When a surface Zn atom (bonded to O and 2 F, and to O of the adsorbate; 0.9 Å below the adsorbate-free surface's top heavy atom) beside intact adsorbed EtOH on fluorinated wurtzite ZnO(101̄0) with 11.9 F per nm² (coverage 0.75 per nm²) is calculated with PBEsol ΔSCF on r2SCAN+rVV10 geometries (remark: its lab check passed, but had no case like this; the surface is metastable, as it has a lower form; its calibration, in a metal, may not carry over), the Zn 2p3/2 binding energy (referenced to the vacuum level of the adsorbate-free surface, calibrated to one measured line) is 1027.64 eV.